Computed values

GGA-PBEsol run on orthorhombic molybdenum digermanide, (100) surface plane, 6.3 Å film finished: surface energy = 2.00 J m-2